rev-vdW-DF2 + harmonic transition-state theory gives S penetration into Ru(10-11) (1.5 S atoms/nm², from the most stable surface site to the most stable site 2.15–4.3 Å below the surface) (remark: not checked against measurements; the saddle leads to a state with a displaced host atom) a common logarithm of the first-order rate constant (s⁻¹) at 200 °C of -51.8, a common logarithm of the first-order rate constant (s⁻¹) at 300 °C of -40.6 and a common logarithm of the first-order rate constant (s⁻¹) at 400 °C of -32.7.